DFT results

[revPBE] W6ZnSiSe6 (P-6), at 6 GPa: electronic density of states near the Fermi level (within about 0.4 eV) = 0.283 states/eV per atom
[MACE-MPA-0 (machine-learned potential)] AgCuAl2 (P4/mmm): formation enthalpy = -0.09 eV atom⁻¹